DFT results

With r2SCAN, we obtain for Mg$_{3}$HfNi$_{8}$ (R3m, No. 160) a D(E$_{F}$) with spin-orbit interaction of 0.77 per eV per atom and a cohesive energy E$_{c}$ including the spin-orbit interaction of 4.24 eV per atom. Calculations on GdPtF7 (P21/c) with r2SCAN yield an absolute local spin moment on Gd including SOC of 6.81 μ_B. Calculations on RbAcVS4 (P21/m) with r2SCAN+rVV10 yield a spacing between the uppermost valence band and the next one of like spin of 0.03 eV. With r2SCAN+rVV10, we obtain for KAgHgSe2 (C2/m) an electron density-of-states effective mass of 0.19 m0, an effective conduction band density of states (300 K) of 2.2e+18 cm⁻³, an energy separation to the next conduction band of 1.23 eV, a m$_{h}$* of 0.40 m0, a hole DOS effective mass of 1.3 m0 and an effective DOS N$_{v}$ (T = 300 K) of 3.7e+19 cm⁻³.